## amorphous SiO2 with a free OH coverage of 1.4 per nm², reaction Si* + 4 CH3SH(g) → Si vacancy holding 4 H + Si(SCH3)4(g) at a top Si atom (originally bonded to 4 O), 1.45 nm² cell
rev-vdW-DF2//r2SCAN+rVV10 results
remark: r2SCAN+rVV10 missed its lab check on which materials etch; a state may be metastable; another Si also takes a fifth neighbour, which the equation doesn't show; one patch of a glass that a learned potential made; the site is in a strained three-membered ring; the surface is metastable, as it has a lower form
overall reaction energy per removed atom: -0.82 eV

## hydroxylated monoclinic HfO2(-111), with 2.3 terminal OH and 2.3 bridging OH per nm², after adding 3.1 HF per nm², one impact of a neutral 25 eV Ar atom, incident along the normal, aimed at a point 0.1 Å from the highest Hf atom, on a line that passes 0.69 Å from F 0.3 Å above the top and 0.10 Å from Hf 1.6 Å below the top, slab at 0 K
r2SCAN molecular dynamics results
remark: not checked against measurements; one trajectory, not a mean
exit angle of the H2O ejected from the front (from the normal): 58 degrees
θ_out of reflected Ar w.r.t. the surface normal: 20 degrees
angular deflection of the scattered argon from its initial direction: 160 degrees
exit angle of the HF ejected from the front (from the normal): 13 degrees

## OH/H-terminated Si0.5Ge0.5(100) (OH on Si and H on Ge in each dimer, alternating sides of the row), etch step (*Ge)2(*GeH)Si(OH) + HBr(g) → (*Ge)2SiBr(OH) + *GeH2 (HBr breaking the Si-Ge dimer bond), at the Si that starts bonded to O at 1.66, Ge at 2.39, Ge at 2.39 and Ge at 2.46 Å, whose 2.46 Å bond breaks, 1.22 nm² cell
HSE06-D3(BJ)//r2SCAN+rVV10 results
remark: its k-points omit Γ, so the gap may be too wide; one random arrangement of the alloy
theoretical thin-slab bandgap (before the etch step, surface states included): 1.89 eV
vacuum-referenced highest occupied eigenvalue of the slab prior to the step: -4.98 eV
lowest unoccupied level of the slab relative to the vacuum level before reaction: -3.10 eV
theoretical thin-slab band gap including surface states after the reaction step and removal of any gaseous product: 1.92 eV
vacuum-referenced energy of the slab's highest occupied state after reaction and desorption of any volatile product: -5.18 eV
position of the slab's lowest empty electronic level after the step and loss of any gaseous product (vacuum level set to zero): -3.26 eV

## bare α-Al2O3(0001), reaction SiH4 → SiH3* + H* (dissociative adsorption), 1.37 nm² cell
r2SCAN+rVV10 results
ZPE correction to the pre-reaction adsorption energy: 0.07 eV